Calculated properties

tetragonal NaNbO3 in P4/mbm by LAK (remark: doubtful: it includes the strain energy of another functional's geometry) -> formation energy from the elements -2.69 eV/atom; vs measured: NaNbO3 (rhombic, Pbcm): formation enthalpy = -1325 kJ/mol (298 K)
HfZrN2 in P4mm by PET-OMat-S (machine-learned potential) -> formation energy from the elements -1.81 eV/atom